DFT results

1. amorphous InGaZnO₄, O atom (bonded to 1 In and 2 Ga; to 1 In and 3 Ga without the defect; 2.02 Å from the defect) at an O vacancy (charge 0; the missing O was bonded to 2 Ga and 1 Zn; nearest metals Ga at 1.3 Å, Zn at 1.9 Å, Ga at 2.5 Å, Ga at 3.1 Å and Zn at 3.4 Å): r2SCAN (remark: not checked against measurements; a learned potential made the glass; with the core hole its sign may differ) initial-state contribution to the O 1s binding energy shift from the average over O atoms in the defect-free film -0.07 eV, initial-state oxygen 1s core-electron binding energy minus that of the same atom without the defect 0.19 eV